Task: estimate the r²SCAN with HSE06 band edges result for substitutional boron on the carbon site in T2-MgAl2C2.
Answer: PL FWHM (300 K, electron capture, initial charge 0) 0.40 eV